{"formula": "Mg1 Ni2 Si2 (100)", "sg": "No. 139", "case": "5.7 Å slab", "xc": "r2SCAN+rVV10", "computed energy gap [eV]": 0.00}
{"formula": "Ge5 Se1 Sn1 Te5", "sg": "No. 1", "case": "Sb on the Sn site (Sb_Sn), 1/4 substitution", "xc": "DFT (PBEsol)", "remark": "doubtful", "substitutional energy [eV]": 0.94}
{"formula": "Ge3 Si1 (010)", "sg": "No. 26", "case": "hydrogen-terminated film, 13.7 Å thick", "xc": "HSE06 hybrid DFT", "centre-to-centre vertical distance between the film's highest and lowest atoms other than hydrogen [Å]": 11.32, "d_min (non-H atoms only) [Å]": 2.394}
{"formula": "Mg1 Nb2 O8 Zr1", "sg": "No. 3", "case": "Y on the Zr site (Y_Zr), 1/4 substitution", "xc": "r2SCAN+rVV10", "net spin magnetization integrated over the cell [μ_B]": 1, "maximum local spin moment [μ_B]": 0.203}
{"formula": "Na2YInI6", "sg": "R3", "case": "Cd substituting for Na (site 2 of 2), 1 in 6", "xc": "HSE06 hybrid DFT", "computed widest gap in the density of states around E_F [eV]": 1.303, "computed energy of the lowest unoccupied state relative to the highest occupied state [eV]": 0.937, "net spin magnetization integrated over the cell [μ_B]": 1, "maximum local spin moment [μ_B]": 0.505}
{"formula": "BaSrCd2Cr4O16", "sg": "P-4m2", "xc": "HSE06 hybrid DFT", "remark": "doubtful: the cell and its end members may not have kept one structure", "mixing energy relative to SrCdCr2O8 and BaCdCr2O8 in the I-4m2 structure [meV atom⁻¹]": 3.592}
{"formula": "Ir3Rh", "sg": "I4/mmm", "case": "(100) surface, 3.8 Å film", "xc": "DFT (PBEsol)", "E_vac − E_F [eV]": 5.65}
{"formula": "I6 Rb2 Re1 (111)", "sg": "No. 225", "case": "19.4 Å slab", "xc": "TASK", "remark": "not the ground state", "EA [eV]": 3.67}
{"formula": "Au1 Ni1 Zn3 (010)", "sg": "No. 11", "case": "5.5 Å slab", "xc": "HSE06 hybrid DFT", "remark": "doubtful: it includes the strain energy of another functional's geometry", "specific surface energy [J/m^2]": 1.28}
{"formula": "Ba1 Cd2 Cs2 Se4", "sg": "No. 12", "case": "Sb on the Se site (Sb_Se) (3-fold site), 1/12 substitution", "xc": "r2SCAN+D4", "remark": "doubtful: it includes the strain energy of another functional's geometry", "substitutional energy [eV]": 2.43}
{"formula": "K2 Nb1 O6 Ru1", "sg": "No. 225", "case": "neutral C interstitial defect (C_i), 30-atom supercell, referenced to the pure elements", "xc": "r2SCAN meta-GGA", "E_form [eV]": 2.55}
{"formula": "Cl3 Cs1 K2", "sg": "No. 71", "xc": "vdW-DF-C09", "electron effective mass m* [m₀]": 0.44}